Simulation summary

gas-phase dissociation TiH(iPr)3 → TiH(iPr)2 + iPr; B2GP-PLYP-D3(BJ)//ωB97X-D3(BJ) (remark: not checked against measurements); bond strength (BDE, 0 K) 2.51 eV
gas-phase dissociation TiH(iPr)3 → Ti(iPr)3 + H; PBE0-D3(BJ)//ωB97X-D3(BJ) (remark: not checked against measurements); bond strength (BDE, 0 K) 2.72 eV
gas-phase dissociation Mo(NtBu)(NH2) → Mo(NH2) + NtBu; CCSD(T)//ωB97X-D3(BJ) (remark: not checked against measurements; a large triples correction; a structure keeps a stray imaginary mode); bond strength (BDE, 0 K) 4.99 eV
gas-phase dissociation MgCp2 → MgCp + Cp; CCSD(T)//ωB97X-D3(BJ) (remark: not checked against measurements); bond strength (BDE, 0 K) 3.53 eV
gas-phase dissociation AlMe3(thf) → AlMe3 + THF, thf: tetrahydrofuran; CCSD(T)//ωB97X-D3(BJ) (remark: not checked against measurements); bond strength (BDE, 0 K) 1.01 eV
gas-phase dissociation CrCpF → CrCp + F; r2SCAN-D4//ωB97X-D3(BJ) (remark: not checked against measurements); bond strength (BDE, 0 K) 5.73 eV
the gas-phase dissociation Pt(OH)(hfac) → Pt(hfac) + OH, hfac: hexafluoroacetylacetonato; ωB97M-V//ωB97X-D3(BJ) (remark: not checked against measurements); bond strength (BDE, 0 K) 3.38 eV
gas-phase dissociation Fe(chd)(CO)3 → Fe(chd)(CO)2 + CO, chd: 1,3-cyclohexadiene; B2GP-PLYP-D3(BJ)//ωB97X-D3(BJ) (remark: not checked against measurements; a ground state's spin is unsure); bond strength (BDE, 0 K) 2.68 eV
gas-phase dissociation NbF5(OMe2) → NbF5 + Me2O; PBE0-D3(BJ)//ωB97X-D3(BJ) (remark: not checked against measurements); bond strength (BDE, 0 K) 0.89 eV
gas-phase dissociation Y(OH)(OiPr)2 → Y(OiPr)2 + OH; ωB97M-V//ωB97X-D3(BJ) (remark: not checked against measurements); bond strength (BDE, 0 K) 5.32 eV
gas-phase dissociation VH(vinyl)3 → VH(vinyl)2 + C2H3; PBE0-D3(BJ)//ωB97X-D3(BJ) (remark: not checked against measurements); bond strength (BDE, 0 K) 2.10 eV
the gas-phase dissociation Zr(NMe2)3(SMe) → Zr(NMe2)3 + SMe; r2SCAN-D4//ωB97X-D3(BJ) (remark: not checked against measurements); bond strength (BDE, 0 K) 3.72 eV
gas-phase dissociation Mg(EtCp)(NH2) → Mg(EtCp) + NH2; ωB97M-V//ωB97X-D3(BJ) (remark: not checked against measurements); bond strength (BDE, 0 K) 3.68 eV
gas-phase dissociation YPhCl2 → YCl2 + Ph; PBE0-D3(BJ)//ωB97X-D3(BJ) (remark: not checked against measurements); bond strength (BDE, 0 K) 3.32 eV
the gas-phase dissociation MgCp(SiH3) → Mg(SiH3) + Cp; r2SCAN-D4//ωB97X-D3(BJ) (remark: not checked against measurements); bond strength (BDE, 0 K) 3.50 eV
gas-phase dissociation Hf(vinyl)(NMe2)3 → Hf(vinyl)(NMe2)2 + NMe2; B2GP-PLYP-D3(BJ)//ωB97X-D3(BJ) (remark: not checked against measurements); bond strength (BDE, 0 K) 4.27 eV
cleavage of the GeF₃(PH₃)–F bond in gas-phase GeF₄(PH₃); CCSD(T)//ωB97X-D3(BJ) (remark: not checked against measurements); bond strength (BDE, 0 K) 5.23 eV
gas-phase dissociation SiCl2(OSiMe3) → SiCl2 + OSiMe3; CCSD(T)//ωB97X-D3(BJ) (remark: not checked against measurements); bond strength (BDE, 0 K) 3.94 eV
gas-phase dissociation VCp(OH) → VCp + OH; r2SCAN-D4//ωB97X-D3(BJ) (remark: not checked against measurements); bond strength (BDE, 0 K) 5.40 eV
the gas-phase dissociation GeH3(hmds) → GeH3 + hmds, hmds: bis(trimethylsilyl)amido; B2GP-PLYP-D3(BJ)//ωB97X-D3(BJ) (remark: not checked against measurements); bond strength (BDE, 0 K) 3.93 eV
gas-phase dissociation Cu(acac)(py) → Cu(py) + acac, acac: acetylacetonato, py: pyridine; PBE0-D3(BJ)//ωB97X-D3(BJ) (remark: not checked against measurements); bond strength (BDE, 0 K) 4.01 eV
gas-phase dissociation ScEt2(NH2) → ScEt(NH2) + C2H5; ωB97M-V//ωB97X-D3(BJ) (remark: not checked against measurements); bond strength (BDE, 0 K) 2.88 eV
gas-phase Co(CO)₂(NO)(OH₂) fragmentation yielding Co(CO)(NO)(OH₂) and CO; CCSD(T)//ωB97X-D3(BJ) (remark: not checked against measurements; some of this molecule's thresholds have a large triples correction); bond strength (BDE, 0 K) 1.28 eV
the gas-phase dissociation BMe(NMe2)2 → BMe(NMe2) + NMe2; CCSD(T)//ωB97X-D3(BJ) (remark: not checked against measurements); bond strength (BDE, 0 K) 4.68 eV